Calculated properties

monoclinic Bi2InS4I [No. 12], ε_biax = -1.5% in the (001) plane | r²SCAN | longest I bond length in the first coordination shell: 4.140 angstrom | relative change in the (001) interplanar spacing: 1.291 %
monoclinic C4H7BrINTe2 [No. 9], at a pressure of 3 GPa | HSE | longest I bond length in the first coordination shell: 3.135 angstrom | dilatation ΔV/V: -23.25 %
RbCdInI4Br2 [C2], +1.5% biaxial strain in the (001) plane | HSE | longest I bond length in the first coordination shell: 3.024 angstrom | relative change in the (001) interplanar spacing: -1.855 %
monoclinic TaNbI6Br2 [No. 5], uniaxially strained by +0.75% along [010] | HSE06+D3 | longest I bond length in the first coordination shell: 2.926 angstrom | mean transverse strain ε_trans: -0.050 %
orthorhombic iodine pentafluoride [No. 36], at a pressure of 2 GPa | HSE06+D3 | longest I bond length in the first coordination shell: 1.922 angstrom | dilatation ΔV/V: -12.26 %
orthorhombic Cr2Se2ClI [No. 25] | r2SCAN+rVV10 | longest I bond length in the first coordination shell: 2.688 angstrom
monoclinic CoI3 [No. 12], uniaxially strained by +1.6% along [010] | r2SCAN+rVV10 | longest I bond length in the first coordination shell: 2.611 angstrom | mean transverse strain ε_trans: -0.369 %
monoclinic scandium oxyiodide [No. 12], ε_biax = -3% in the (100) plane | HSE06+D3 | longest I bond length in the first coordination shell: 4.351 angstrom | relative change in the (100) interplanar spacing: 1.481 %
triclinic IBr3 [No. 2], at a pressure of 1 GPa | HSE06+D3 | longest I bond length in the first coordination shell: 2.887 angstrom | dilatation ΔV/V: -12.20 %
monoclinic Cs2Hg2Br2I3Cl [No. 6], uniaxially strained by -1.6% along [001] | r²SCAN | longest I bond length in the first coordination shell: 2.782 angstrom | mean transverse strain ε_trans: 0.315 %
Zr2I4BrCl [Pm], at 1.5 GPa | r2SCAN+D3(BJ) | longest I bond length in the first coordination shell: 2.918 angstrom | dilatation ΔV/V: -8.891 %
triclinic C6H3I2NSe3 [No. 2], uniaxially strained by +3% along [010] | r2SCAN+D3(BJ) | longest I bond length in the first coordination shell: 2.107 angstrom | mean transverse strain ε_trans: -0.710 %
monoclinic HI3 [No. 11], at a pressure of 1.5 GPa | HSE06+D3 | longest I bond length in the first coordination shell: 3.036 angstrom | dilatation ΔV/V: -20.09 %
orthorhombic CI2Se4 [No. 33], at a pressure of 2 GPa | HSE06+D3 | longest I bond length in the first coordination shell: 2.824 angstrom | dilatation ΔV/V: -14.82 %
orthorhombic SnBrI [No. 62], ε_biax = +0.5% in the (001) plane | r2SCAN+rVV10 | longest I bond length in the first coordination shell: 3.072 angstrom | relative change in the (001) interplanar spacing: -0.467 %
monoclinic Rb2TeBr2Cl2I2 [No. 12], uniaxially strained by -4.5% along [010] | HSE | longest I bond length in the first coordination shell: 2.922 angstrom | mean transverse strain ε_trans: 1.965 %
triclinic C14H12F12I2N2 [No. 2] | r2SCAN+D3(BJ) | longest I bond length in the first coordination shell: 2.170 angstrom
orthorhombic ytterbium(II) iodide [No. 58] | HSE | longest I bond length in the first coordination shell: 3.149 angstrom
PtI2Br [C2/c], -2% biaxial strain in the (001) plane | HSE | longest I bond length in the first coordination shell: 3.333 angstrom
Rb2MgIBr3 [Immm], at 6 GPa | HSE | longest I bond length in the first coordination shell: 2.661 angstrom | dilatation ΔV/V: -19.58 %
triclinic C4H5IN2O [No. 2], at a pressure of 8 GPa | r2SCAN+D3(BJ) | longest I bond length in the first coordination shell: 2.021 angstrom | dilatation ΔV/V: -24.26 %
monoclinic C2I4O2Pt2 [No. 15], at a pressure of 2 GPa | r2SCAN+D3(BJ) | longest I bond length in the first coordination shell: 2.647 angstrom | dilatation ΔV/V: -12.72 %
K2SI3Br3 [Fmm2], +1.6% biaxial strain in the (001) plane | HSE | longest I bond length in the first coordination shell: 2.702 angstrom